Calculated properties

PBEsol ΔSCF on r2SCAN+rVV10 geometries predicts that a surface Al atom (bonded to 3 O, and to F of the adsorbate; 1.7 Å below the adsorbate-free surface's top heavy atom) beside reacted HF (split into F (on Al) and H2O (with OH from the slab, with no bond to the surface)) on hydroxyl-covered α-Al2O3(0001) bearing 5.1 bridging and 5.1 terminal OH per nm² (0.73 nm⁻² coverage) (remark: its lab check passed, but had no case like this; its calibration, in a metal, may not carry over; other products may be lower) has an Al 2p3/2 core ionization energy (relative to the vacuum level of the surface with no adsorbate, calibrated using one experimental peak) of 79.71 eV.